Within transition-state theory on HSE06-D3(BJ)//r²SCAN+rVV10 with a CCSD(T) cluster correction, the reaction N-SiF3* + NH3 → N-SiF2(NH2)* + HF (co-reactant's ligand exchange; following N-H* + SiF4 → N-SiF3* + HF; the grafted Si is bonded to one NH of the surface) on β-Si3N4(0001) functionalized with 6.0 NH2 and 6.0 NH per square nanometer (A_cell = 1.50 nm²) (remark: r2SCAN+rVV10 missed its lab check on barriers; the products lie above the transition state) is found to have a log10 surface reaction rate constant (s⁻¹, from the adsorbed state, 300 °C) of 5.2 and a log10 surface reaction rate constant (s⁻¹, from the adsorbed state, 400 °C) of 6.3.
The reaction Ga(CH3)2* → GaCH3* + CH3* (decomposition of an adsorbed fragment; the group's CH3 moves to a surface Ge atom that is three or more bonds from its site, and its Ga atom bonds to a surface Ge atom that is bonded to its site) at neighbouring atoms of two dimers in one row (Ge-Ga(CH3)2 and Ge-CH3) on otherwise adsorbate-free Ge(001)-(2×1) (in-plane supercell area 2.56 nm²) was studied in transition-state theory on HSE06-D3(BJ)//r²SCAN+rVV10 (remark: r2SCAN+rVV10 missed its lab check on barriers; a lower path may exist; the surface rearranged as it relaxed), where its log10 k (k in s⁻¹) at 300 °C equals 5.8, its log10 k (k in s⁻¹) at 400 °C equals 6.7 and its log10 k (k in s⁻¹) at 500 °C equals 7.3.